First-principles data

Cu7In [Fm-3m] by DFT (PBEsol) => formation energy per atom 0.04 eV per atom
CdRhH6 [R-3] by SevenNet-0 (machine-learned potential) (remark: doubtful: it relaxed to a cell whose proportions differ from the given one's by over 8%) => formation energy per atom 0.09 eV per atom
Cd5Zn2Se7 [R3m] by AM05 (remark: doubtful: it includes the strain energy of another functional's geometry) => formation energy per atom -0.56 eV per atom
AuS2Br [C2221] by RPA@r²SCAN => formation energy per atom -0.09 eV per atom
Sn2VMo2Se10 [P-3m1] by rVV10 => formation energy per atom -0.31 eV per atom
Fe4Pt3Pd2 [C2/m] by BEEF-vdW (remark: doubtful: it includes the strain energy of another functional's geometry) => formation energy per atom -0.12 eV per atom
ScNi7O12 [Im-3] by r2SCAN meta-GGA => formation energy per atom -1.34 eV per atom
Na2Hg2CaBi2 [R-3m] by vdW-DF-C09 => formation energy per atom -0.40 eV per atom
RuCuZn2 [Fm-3m] by PET-OMAD-S (machine-learned potential) => formation energy per atom -0.03 eV per atom
C16H22S8 [P-1] by rVV10 => formation energy per atom -0.07 eV per atom
SrCaGeO4 [Cmcm] by MACE-MPA-0 (machine-learned potential) => formation energy per atom -2.57 eV per atom
Ir3Ni2Cu [P3m1] by RPA@PBEsol (remark: doubtful: it includes the strain energy of another functional's geometry) => formation energy per atom 0.08 eV per atom
ZrTi5AlSb2 [Amm2] by HSE06 hybrid DFT => formation energy per atom -0.47 eV per atom
Fe2CuAlC [P4/mmm] by HSE06 hybrid DFT (remark: doubtful) => formation energy per atom 0.19 eV per atom
CsScCdCl6 [P312] by DFT (PBEsol) => formation energy per atom -1.83 eV per atom
Ba8Te3SeH8 [C2/m] by DFT (PBEsol) => formation energy per atom -1.07 eV per atom